Calculated properties

trigonal AlGaN$_3$Sc in P3m1; MACE-MPA-0+D3(BJ) (machine-learned potential); VRH shear modulus G: 123.4 GPa; Young's modulus E in the Hill approximation: 315.3 GPa; C11: 447.3 GPa; C12: 156.8 GPa; C13: 111.1 GPa; C33: 476.8 GPa
MoHf2C3 in P63mc, +1.5% uniaxial strain along [11-20]; PBEsol; D(E) averaged from about 0.4 eV below to about 0.4 eV above E$_F$: 0.655 states/eV per atom; strain-induced change in total energy: 0.660 meV/atom; uniaxial stress (tension positive): 0.975 GPa
orthorhombic Hf$_3$N$_6$Nb$_2$W in Cmmm, P = 20 GPa; r2SCAN; D(E) averaged from about 0.4 eV below to about 0.4 eV above E$_F$: 0.392 states/eV per atom
orthorhombic IrO$_4$Ta in Pmmm; PBEsol; formation energy from the elements: -1.83 eV atom⁻¹